Formula	Functional	Remark	Calculated band gap counting localised tail states as part of the bands [eV]
amorphous indium zinc oxide with In:Zn = 1:1	G₀W₀@r²SCAN	a learned potential made the glass; larger cells give narrower gaps	2.27
4:1:1 amorphous In-Sn-Zn oxide (In:Sn:Zn atomic ratio)	HISS	a learned potential made the glass; not checked against measurements; larger cells give narrower gaps	2.87